Simulation summary

[PET-MAD-S 1.6 (machine-learned potential)] Ca2HgZnSe4 (R3m): compression modulus = 40 GPa
[HSE06] hcp aluminum (P6_3/mmc), uniaxial ε_[0001] = +1.6%, ε⊥ = 0: calculated E_gap = 0.00 eV; vs experiment: unstrained Al (phase not stated): band gap = 0 eV (a metal, no gap)
[HSE06] TaMn2Ga (P4/mmm): average DOS within approximately ±0.4 eV of the Fermi level = 0.501 states/eV per atom, spin polarisation of the electronic states near the Fermi level = -4.82 %, maximum site-projected spin moment = 3.902 Bohr magnetons
[PBEsol] CuMn2InTe4 (I-42m) (remark: without LO-TO splitting): highest Γ-point phonon frequency = 201 cm^-1